Calculated properties

With r²SCAN+rVV10, we obtain for the reaction N-H* + Nb(OEt)5 → N-Nb(OEt)4* + EtOH (first ligand exchange) on β-Si3N4(0001) with 6.0 NH2 and 6.0 NH per nm² (1.50 nm² cell) a length of the new niobium–nitrogen bond in the reaction product of 1.95 Å.